a-SiCN:H (39 at.% H, Si36N22C28H54), reaction Si-CH3 + HCl → Si-Cl + CH4 of one molecule with one Si-CH3 bond, at one 1.87 Å bond picked for a low transition state and for a low product, with the attacked Si bonded to 2 N and 2 C, and the leaving C to 3 H and 1 Si at angles of 110°, 111° and 113° to the bond, at the transition state
functional: r2SCAN+rVV10
remark: the glass is a bond-switching model; the highest of 2 saddles
Bader charge of the attacked Si: 2.91 e
Bader charge of the leaving C: -0.66 e
Bader charge of the molecule's Cl: -0.68 e
Bader charge of the transferred H: 0.32 e

hydrogenated amorphous silicon carbide (SiC:H) with 42% H (modelled as Si40C44H60), reaction Si-H + HCl → Si-Cl + H2 of one molecule with one Si-H bond, at one 1.49 Å bond picked for a low transition state and for a low product, with the attacked Si bonded to 1 H and 3 C, and the leaving H to 1 Si, before the molecule comes
functional: r2SCAN+rVV10
remark: the glass is a bond-switching model
Bader charge of the attacked Si: 2.74 e
Bader charge of the leaving H: -0.67 e